DFT results

Q: What does DFT (PBEsol) give for tetragonal LiAg3Cl4 in I-42m, no. 121?
A: The lowest photon energy hν with α ≥ 10 μm⁻¹ is 4.007 eV, the reflectivity at 589 nm is 11.85 %, the 589 nm refractive index is 2.033, the imaginary refractive index (589 nm) is 0.161, the 193 nm refractive index is 2.432 and the imaginary refractive index (193 nm) is 0.523.

Task: estimate the EV93 result for monoclinic Ag2Co2TeO6 in C2/m, no. 12.
Answer: lowest photon energy hν with α ≥ 10 μm⁻¹ 3.248 eV, reflectivity at 589 nm 15.96 %, 589 nm refractive index 2.309, imaginary refractive index (589 nm) 0.201, 193 nm refractive index 1.659 and imaginary refractive index (193 nm) 1.228

Task: estimate the HSE06 hybrid DFT result for AlGaO3 in P61.
Answer: lowest photon energy hν with α ≥ 10 μm⁻¹ 6.407 eV, reflectivity at 589 nm 5.700 %, 589 nm refractive index 1.627, imaginary refractive index (589 nm) 0.000, 193 nm refractive index 1.904 and imaginary refractive index (193 nm) 0.155

Q: What does HSE06 hybrid DFT give for orthorhombic Sr2Te5Se in Cmm2, no. 35?
A: The lowest photon energy hν with α ≥ 10 μm⁻¹ is 2.145 eV, the reflectivity at 589 nm is 35.48 %, the 589 nm refractive index is 3.894, the imaginary refractive index (589 nm) is 0.433, the 193 nm refractive index is 1.680 and the imaginary refractive index (193 nm) is 1.900.